Computed values

We ran HSE06 on Y$_{2}$MnNi$_{4}$As$_{3}$ (#115) (using the Y$_{2}$MnNi$_{4}$P$_{3}$ cell parameters) and found that its computed band-gap energy is 0.00 eV.
When C$_{14}$H$_{4}$Se$_{12}$ (#2) is calculated with GW (G0W0 from r2SCAN), the computed band-gap energy is 2.26 eV.